Simulation summary

ZrCoPt$_{2}$, (100) slab, ~8 Å slab cut parallel to the {110} planes of the tetragonal parent structure by r2SCAN -> density of electronic states g(E) within roughly 0.2 eV on either side of the Fermi level 0.703 states/eV per atom, degree of spin polarisation around E$_{F}$ -27.02 %, largest atomic spin magnetic moment 2.096 μB
YPd$_{5}$Al$_{2}$ (I4/mmm, tetragonal), (100) facet, 10.2 Å thick film by rev-vdW-DF2 -> density of electronic states g(E) within roughly 0.2 eV on either side of the Fermi level 0.422 states/eV per atom
AgCu$_{2}$ (I4/mmm, tetragonal), (101) facet, 10.6 Å thick film by rev-vdW-DF2 -> density of electronic states g(E) within roughly 0.2 eV on either side of the Fermi level 0.298 states/eV per atom
Pt5Zn2Al (Pbam), (100) surface, 10.8 Å film by r²SCAN+SOC -> density of electronic states g(E) within roughly 0.2 eV on either side of the Fermi level 0.461 states/eV per atom
Pd$_{2}$PtSn$_{2}$ (Cmc2$_{1}$, orthorhombic), (100) facet, 8.6 Å thick film by r²SCAN+D3(BJ)-ATM -> density of electronic states g(E) within roughly 0.2 eV on either side of the Fermi level 0.479 states/eV per atom
RuCo$_{4}$Ni (Amm2, orthorhombic), (110) facet, 4.3 Å thick film by WC -> density of electronic states g(E) within roughly 0.2 eV on either side of the Fermi level 1.526 states/eV per atom, degree of spin polarisation around E$_{F}$ -42.62 %, largest atomic spin magnetic moment 1.973 μB
AgCu3Ni2Sn2 (R-3m) by HSE06 -> density of electronic states g(E) within roughly 0.2 eV on either side of the Fermi level 0.263 states/eV per atom
ScNb$_{2}$B$_{4}$ (Immm, orthorhombic) by r2SCAN -> density of electronic states g(E) within roughly 0.2 eV on either side of the Fermi level 0.224 states/eV per atom